When MnCoNi<sub>2</sub> (space group Pmmm) is calculated with MEAM (force field) (remark: not the ground state; without LO-TO splitting), the highest-frequency Γ mode without LO–TO splitting is 292 cm^-1.
When CoNiAl<sub>2</sub> (space group I4/mmm) is calculated with EAM (force field) (remark: without LO-TO splitting), the highest-frequency Γ mode without LO–TO splitting is 375 cm^-1.
We ran DFT (PBE) on Hf<sub>5</sub>C<sub>2</sub>N<sub>3</sub> (space group R-3m) (remark: without LO-TO splitting) and found that its highest-frequency Γ mode without LO–TO splitting is 617 cm^-1.
When ordered GeS<sub>0.5</sub>Se<sub>0.25</sub>Te<sub>0.25</sub> (space group Cm) is calculated with DFT (PBEsol) (remark: without LO-TO splitting), the highest-frequency Γ mode without LO–TO splitting is 236 cm^-1.